DFT results

compound, symmetry, method, V/N [Å³/atom]
In5CuSe8, "P-42m, No. 111", DFT-PBEsol, 27.0